Sr<sub>3</sub>Fe<sub>2</sub>O<sub>5</sub> (space group Immm), at 4 GPa; SevenNet-l3i5 (machine-learned potential); volume: 14.4 Å³ per atom
GeBi<sub>4</sub>Te<sub>7</sub> (space group P-3m1), -0.8% uniaxial strain along [11-20]; rVV10; volume: 34.7 Å³ per atom
VBiO5 (space group C2/c); PET-OMat-S (machine-learned potential); volume: 16.6 Å³ per atom
Pb<sub>2</sub>CdSnSe<sub>4</sub> (space group R3m), -0.8% uniaxial strain along [0001]; HSE06; volume: 27.1 Å³ per atom